Simulation summary

Within DFT-PBEsol, P diffusion along the Σ11 (113)[1-10] symmetric tilt grain boundary in fcc Ir (remark: the same calculation in r2SCAN missed its lab check) is found to have a substitutional phosphorus energy relative to the most stable phosphorus state there of 0.00 eV, a relative stability of the P_Ir–V_Ir pair (energy above the most stable P state there) of 0.81 eV and an excess energy of interstitial or interstitialcy P over the most favorable P state there of 0.73 eV.